Calculated properties

Crystal, Symmetry, Functional, Result, observed
gamma-WO₃, -, r²SCAN, theoretical density 7.18 g/cc; ΔE vs. competing phases -48 meV atom⁻¹; cohesive energy Ec 6.44 eV atom⁻¹, "density = 7.16 g/cm³, cohesive energy = 2439.8 kJ/mol (atomisation enthalpy at 298 K)"
K2OsO4, I4/mmm, r²SCAN, theoretical density 5.53 g/cc; ΔE vs. competing phases 62 meV atom⁻¹; cohesive energy Ec 4.54 eV atom⁻¹; density of states at the Fermi level 0.32 per eV per atom, -
scandium copper antimonide (ScCuSb), P6̄m2, r²SCAN, theoretical density 6.35 g/cc; cohesive energy Ec 4.11 eV atom⁻¹; density of states at the Fermi level 0.396 per eV per atom, -
Bi₂HfO₄S, P4/mmm, r²SCAN, theoretical density 9.66 g/cc; ΔE vs. competing phases 63 meV atom⁻¹; cohesive energy Ec 5.17 eV atom⁻¹, -
Co₃Ge₂Sb, P6/mmm, r²SCAN, theoretical density 8.62 g/cc; ΔE vs. competing phases 12 meV atom⁻¹; cohesive energy Ec 4.17 eV atom⁻¹; density of states at the Fermi level 0.30 per eV per atom, -
gallium aluminum oxide (Ga₁₁AlO₁₈), P3, r²SCAN+rVV10, theoretical density 6.32 g/cc; ΔE vs. competing phases 9 meV atom⁻¹; cohesive energy Ec 5.19 eV atom⁻¹, -
PbPa2O6, I4/mmm, r²SCAN, theoretical density 10.09 g/cc; ΔE vs. competing phases 19 meV atom⁻¹; cohesive energy Ec 6.92 eV atom⁻¹, -
potassium strontium nickel germanide (KSr₂Ni₅Ge₅), P4/mmm, r²SCAN+rVV10, theoretical density 5.62 g/cc; ΔE vs. competing phases 34 meV atom⁻¹; cohesive energy Ec 4.26 eV atom⁻¹; density of states at the Fermi level 0.59 per eV per atom, -
Ni2TiSi2O8, P21, r²SCAN+U, theoretical density 4.17 g/cc; ΔE vs. competing phases 68 meV atom⁻¹, -
strontium lead oxide (Sr₇PbO₈), Fm3̄m, r²SCAN, theoretical density 5.71 g/cc; ΔE vs. competing phases 14 meV atom⁻¹; cohesive energy Ec 5.13 eV atom⁻¹, -
Ho₂SiO₄Te, Pbcm, r²SCAN, theoretical density 7.89 g/cc; ΔE vs. competing phases 32 meV atom⁻¹, -
CuNbSe2, P63mc, r²SCAN+rVV10, theoretical density 6.97 g/cc; ΔE vs. competing phases 146 meV atom⁻¹; cohesive energy Ec 4.68 eV atom⁻¹, -